DFT results

Task: estimate the HSE06 result for near-interfacial V_O in an amorphous HfO2/In2O3 bilayer, both layers amorphous (layer: amorphous HfO2, distance from interface 1: 5.4 Å, bonded atoms: 2 Hf) (remark: one site in one model; one charge is only metastable; a nearby site is lower; a lower state of another sort isn't counted; not converged with the cell's size; a lower structure may be missing; this method missed its lab check).
Answer: (+2/0) charge transition level above the a-HfO2 VBM 3.59 eV and EC − Et (+2/0, a-HfO2) 1.96 eV

Q: What does RPBE//rev-vdW-DF2 give for the reaction Ni(Me-amd)2* + H* → Ni(Me-amd)* + HMe-amd* on Ni/Si-terminated NiSi(111) precovered with 2.6 H per nm² (1.54 nm² cell, HMe-amd: N,N'-dimethylacetamidine, Me-amd: N,N'-dimethylacetamidinate) (remark: the clean surface's cell may differ in width)?
A: The transition-state destabilization relative to the clean surface, both energies referenced to the gas (positive = less stable) is 0.49 eV.

Task: estimate the r2SCAN+rVV10 result for one P atom on free-standing monolayer 1H-WSe2 with two Se vacancies, one in each face and as close as they can be (in its as-landed position).
Answer: guest–midplane distance 1.46 angstrom, q_Bader(P) -0.63 e, P magnetic moment integrated in the PAW sphere 0.18 μB, shortest guest–sheet P–W distance 2.34 angstrom, maximal single-atom displacement in the host sheet 0.27 angstrom and total spin moment Ms 1 μB

Q: What does r2SCAN give for Te_O in baddeleyite-type HfO2 (charge state +2, at the O site coordinated by 3 Hf at 2.04–2.14 Å) (remark: such values missed their lab check)?
A: The O 1s XPS binding energy shift from the pristine host (initial-state approximation, one atom 3.1 Å away from the defect center) is 0.33 eV, the O 1s XPS binding energy shift from the pristine host (initial-state approximation, one atom 3.3 Å away from the defect center) is 0.18 eV, the initial-state O 1s BE shift vs. pristine bulk (one atom at 3.4 Å from the defect center, lower-valued of 2 distinct environments there) is 0.47 eV, the initial-state ΔEB(O 1s) w.r.t. perfect crystal (one atom at r = 3.4 Å from defect center, higher-valued of 2 site types at this r) is 0.69 eV, the O 1s XPS binding energy shift from the pristine host (initial-state approximation, one atom 3.5 Å away from the defect center) is 0.32 eV and the O 1s XPS binding energy shift from the pristine host (initial-state approximation, one atom 3.7 Å away from the defect center) is 0.63 eV.

Q: What does PBEsol give for Mg-doped rock-salt BaO (2 Mg replacing Ba in 16 formula units) (one SQS model, zero stress, Cm phase, pseudocubic setting a ≤ b ≤ c, monodomain state at 0 K, mechanically clamped) (remark: the same calculation in r2SCAN+rVV10 missed its lab check; the cell is polar, so this may be a frozen ferroelectric's response)?
A: The lowest principal static dielectric constant is 32.6, the intermediate principal static dielectric constant is 32.7 and the largest principal zero-frequency dielectric constant is 35.4.

Task: estimate the optB88-vdW//rev-vdW-DF2 result for Rh(100) with an adlayer of B atoms (lateral cell area: 1.16 nm²) (remark: the surface itself rearranges; may be far too high, as forms that rebuild the surface were set aside; the thin slab's top layer has slid).
Answer: adlayer formation energy per adsorbate at 16.3/nm², with gaseous BH3 and H2 as reference states -1.75 eV, adlayer formation energy per adsorbate at 19.8/nm², with gaseous BH3 and H2 as reference states -1.67 eV and adlayer formation energy per adsorbate at 20.7/nm², with gaseous BH3 and H2 as reference states -1.62 eV

Q: What does r2SCAN give for Mg_C-O_C in diamond (C) (charge -2, Cs symmetry, atom: the defect's O, with 2 C and 1 Mg as neighbours)?
A: The Einstein frequency along the stiffest axis (all other atoms fixed) is 971 cm-1, the second-highest vibrational wavenumber from the single-atom partial Hessian (all other atoms frozen) is 942 cm-1 and the Einstein-oscillator wavenumber ν̃_E for one atom vibrating along its axis of smallest force constant in an otherwise rigid lattice is 455 cm-1.

Q: What does harmonic transition-state theory on r2SCAN+rVV10//rev-vdW-DF2 give for the reaction Cu(P(CH3)3)(Cp)* → Cu(P(CH3)3)* + (Cp)* on Cu(111) (remark: the same calculation in rev-vdW-DF2 missed its lab check on barriers; no saddle, as the path falls straight to the products)?
A: The log10 of the forward rate constant in s⁻¹ at 200 °C is 12.2, the log10 of the forward rate constant in s⁻¹ at 300 °C is 12.2, the log10 of the forward rate constant in s⁻¹ at 400 °C is 12.1, the 300 °C reverse rate constant per site at unit coverages, log10(k/s⁻¹) is 9.9 and the log₁₀ of the surface reaction probability per collision from the gas phase at 300 °C is 0.0.

Q: What does PBEsol on HSE06 geometries give for Al_Ga-Li_Ga in wurtzite GaN (#186) (charge 0, spin 1, about C1 symmetry, nucleus: Ga with 4 N at 1.93 to 1.95 Å, 1.95 Å from the atom with the most spin, the lower in isotropic coupling's size of 2 such) (remark: the isotropic part lacks core polarization)?
A: The isotropic hf interaction constant a of ⁶⁹Ga is -35.4 MHz and the axial hyperfine coupling constant b of ⁶⁹Ga (with A∥ = a + 2b) is -1.01 MHz.

Task: estimate the r2SCAN with HSE06 band edges result for Au_Mg in MgZn3Se4 (#215) (ordered compound, μi set to the pure elements) (remark: not checked against measurements).
Answer: defect formation energy with EF halfway between the VBM and CBM 3.64 eV and lowest-formation-energy charge state at midgap -1 e

Q: What does ωB97M-V//ωB97X-D3(BJ) give for gaseous NbF5(OMe2) (name: (dimethyl ether)pentafluoroniobium) (remark: not checked against measurements)?
A: The IP_vert is 11.74 eV, the ionization energy (adiabatic, cation in loosely held pieces) is 10.41 eV, the vertical electron affinity (VEA) is 0.64 eV, the electron affinity (adiabatic) is 1.50 eV and the vertical photodetachment energy of the anion is 2.27 eV.

Q: What does harmonic transition-state theory on optB88-vdW//rev-vdW-DF2 give for the elementary reaction SiH2I2* → SiHI2* + H* on Si-terminated WSi2(112) (tetragonal phase) at a preadsorbed Si coverage of 14.5 nm⁻² (lateral cell area: 1.24 nm²) (remark: the same calculation in rev-vdW-DF2 missed its lab check on clean surfaces' barriers; the surface itself rearranges; the layer rearranges into a lower form than its reference; an adsorbed state may be short-lived; the search may have missed a lower arrangement of the layer)?
A: The log10 of the forward rate constant in s⁻¹ at 200 °C is 9.3, the log10 of the forward rate constant in s⁻¹ at 300 °C is 9.8 and the log10 of the forward rate constant in s⁻¹ at 400 °C is 10.2.

Task: estimate the harmonic transition-state theory on rev-vdW-DF2 result for the reaction cyclo[C(CH2CH3)CH2CH2CHCH]* → EtCpH* + H* on Al/Ru-terminated RuAl(110) (EtCpH: 1-ethylcyclopentadiene) (remark: this method missed its lab check on barriers).
Answer: log10 of the forward rate constant in s⁻¹ at 200 °C 11.5, log10 of the forward rate constant in s⁻¹ at 300 °C 11.8, log10 of the forward rate constant in s⁻¹ at 400 °C 12.0 and 300 °C reverse rate constant per site at unit coverages, log10(k/s⁻¹) 7.2

Task: estimate the ωB97M-V//ωB97X-D3(BJ) result for gaseous Cr(CO)3(CNMe) (name: tricarbonyl(methyl isocyanide)chromium) (remark: not checked against measurements).
Answer: electron affinity (adiabatic) 1.10 eV

Q: What does transition-state theory with Eckart tunneling on r2SCAN-D4//ωB97X-D3(BJ) give for the ligand redistribution Ti(CH3)Cl3(g) + BCl3(g) → TiCl4(g) + BCl2CH3(g) (remark: not checked against measurements)?
A: The decadic logarithm of the reaction rate constant in cm³ per molecule per second at 100 °C in the high-pressure limit is -25.8, the decadic logarithm of the reaction rate constant in cm³ per molecule per second at 200 °C in the high-pressure limit is -23.6, the decadic logarithm of the reaction rate constant in cm³ per molecule per second at 300 °C in the high-pressure limit is -22.2 and the decadic logarithm of the reaction rate constant in cm³ per molecule per second at 400 °C in the high-pressure limit is -21.1.

Task: estimate the r2SCAN+rVV10//rev-vdW-DF2 result for the reaction Al(EtCp)(CH3)* → Al(EtCp)* + CH3* on Al-terminated Ni2Al3(10-11) (remark: the same calculation in rev-vdW-DF2 missed its lab check; an adsorbate's ring lies on the surface, and has nearly left its metal; the barrier may be too low, as DFT didn't follow the whole path).
Answer: intrinsic activation energy of the surface step, from the adsorbed reactant 0.35 eV